- clean Mo(110) surface, diethyl disulfide adsorbed, supercell area of 1.12 nm²: transition-state theory on r²SCAN+rVV10 Arrhenius activation energy of molecular desorption (250 °C) 2.38 eV, log10 of the prefactor of molecular desorption in s⁻¹ (250 °C) 17.5, log10 of the rate constant of molecular desorption in s⁻¹ (150 °C) -10.9, log10 of the rate constant of molecular desorption in s⁻¹ (250 °C) -5.4, log10 of the rate constant of molecular desorption in s⁻¹ (350 °C) -1.8, log10 of the rate constant of molecular desorption in s⁻¹ (450 °C) 0.9
- porous methylated silica glass (SiCOH) containing two CH3 groups per three Si (modeled by Si27C18O45H54), reaction Si-CH3 + H2O → Si-OH + CH4 of one molecule with one Si-CH3 bond, for one representative 1.84 Å Si–C bond, attacked Si coordinated by 3 O and 1 C, leaving C by 3 H and 1 Si, at 110°, 111° and 111° to the breaking bond: transition-state theory on r²SCAN+rVV10 (remark: not checked against measurements; the glass is a bond-switching model; may be several orders of magnitude too high; no tunnelling or back reaction) log10 of the rate constant in s⁻¹ (once the molecule is beside the bond, 25 °C) -25.4, log10 of the rate per bond in s⁻¹ (in equilibrium with the gas at 1 bar, 25 °C) -25.5
- RhO(hexafluoroacetylacetonato) on the (111) surface of rhodium, hfac: hexafluoroacetylacetonate: optB88-vdW//rev-vdW-DF2 (remark: the same calculation in rev-vdW-DF2 missed its lab check) formation energy (against Rh(s), H2O(g), CH4(g), HF(g) and H2(g)) 9.28 eV
- Si(111):H (1 H per topmost Si), ordered monolayer of the alkene C4H8 (Si-H* + R-CH=CH2 → Si-CH2CH2R*, R = ethyl), 5.21 molecules/nm², 2 per cell: r²SCAN+rVV10 on rev-vdW-DF2 geometries (remark: this kind of calculation missed its lab check; such changes were mostly too negative) change in work function on coating (the step in the vacuum level, with no band bending) -0.90 eV
- amorphous oxide with a metal composition of In:Ga:Zn = 1:1:4, O atom (of a hydroxyl; neighbours Zn at 2.00 Å (which has 4 O), Zn at 2.03 Å (4 O), Zn at 2.08 Å (6 O); H at 1.002 Å; 1.0 Å from the defect) at interstitial H (charge +1; as a hydroxyl; nearest metals Zn at 2.4 Å, Zn at 2.4 Å, Zn at 2.5 Å, Zn at 2.7 Å and Zn at 2.8 Å): HSE06 ΔSCF on r²SCAN geometries (remark: a learned potential made the glass; without the cell's charged background, about 0.2 eV higher per unit of positive charge) core-level O 1s binding-energy shift (relative to its element's mean in the defect-free film) 0.86 eV
- α-Al2O3 in R-3c, no. 167, Al-site Rh, charge 0, atom: Al with 6 O at 1.85 to 2.01 Å, 2.6 Å from the defect: r²SCAN ΔSCF (remark: such values missed their lab check, which had only other elements) core-level Al 2p binding-energy shift (relative to the perfect crystal) 0.18 eV, initial-state part of the Al 2p shift (relative to the perfect crystal) 0.23 eV, final-state (screening) part of the Al 2p shift (relative to the perfect crystal) -0.05 eV
- amorphous In-Ga-Zn oxide (In:Ga:Zn = 2:1:1), O atom (bonded to 2 In, 1 Ga and 1 Zn; to 1 In, 1 Ga and 1 Zn without the defect; 3.88 Å from the defect) at interstitial H (charge -1; as H on metal; nearest metals In at 1.8 Å, Ga at 2.4 Å, In at 2.6 Å, In at 3.2 Å and Zn at 3.4 Å): HSE06 on r²SCAN geometries (remark: such values missed their lab check; a learned potential made the glass; usually not the lowest form at this charge; includes a lasting rearrangement of the glass) quadrupole coupling C_Q of ¹⁷O 1.77 MHz
- reaction AlCpI* → Al(Cp)* + I* on Al-terminated θ-CuAl2(001): rev-vdW-DF2 (remark: the saddle has no imaginary mode on a rigid slab) Al-I distance in the transition state (breaking bond) 3.08 Å, zero-point correction to the forward barrier -0.06 eV